Simulation summary

formula  space group  case  theory  result
CuNiIrBa  No. 160  -  PET-OMat-S (machine-learned potential)  heat of formation -0.07 eV per atom
Pd2BaP4  No. 139  in the BaNi2P4 lattice  LDA  average DOS within approximately ±0.2 eV of the Fermi level 0.273 states/eV per atom